Sr$_2$AgCuSe$_4$ in C2/m by WC → calculated bandgap 0.00 eV
Al8As3N5 in I-4m2 by HSE06 → calculated bandgap 0.00 eV
PbZn$_3$Se$_4$ in P$\bar{4}$3m by r2SCAN → atomic volume 26.6 Å³/atom
Pt$_2$P$_3$N in P2$_1$, uniaxially strained by -4.5% along [010] by r2SCAN (remark: without LO-TO splitting) → ω$_{max}$(Γ) 747 1/cm
Zr2AuAg in Pmm2, on the lattice of Zr2AuZn by PBEsol → electron-phonon interaction constant lambda 0.713, electron mean free path λ (300 K) 2.892 nm
CaSn$_2$ in P$\bar{3}$m1 by PET-OMat-S (machine-learned potential) (remark: without LO-TO splitting) → ω$_{max}$(Γ) 149 1/cm
Ag$_2$HgSnS$_3$Se in Cm, uniaxially strained by +2% along [010], zero transverse strain by BEEF-vdW → calculated bandgap 0.00 eV
ordered Ta$_{0.25}$Nb$_{0.75}$ in P4/nmm by PBEsol → electronic density of states near the Fermi level (within about 0.2 eV) 1.450 states/eV per atom